Simulation summary

clean NiSi(010) slab (Miller indices referred to the Pnma cell with b shortest), surface Si atom (bonded to 4 Ni and Si, and to O of the adsorbate; 0.1 Å below the adsorbate-free surface's top heavy atom; one of 2 alike) beside intact adsorbed acetylacetone (enol), adsorbed at a surface density of 0.89 × 10¹⁴ per cm² / r2SCAN+rVV10 (remark: the thin slab distorts; the surface is metastable, as it has a lower form) / smallest bonded Si–Ni distance 2.26 angstrom / longest Si–Ni bond length 2.37 angstrom / Si–Si bond length 2.41 angstrom / Si–O bond length to the adsorbate 1.83 angstrom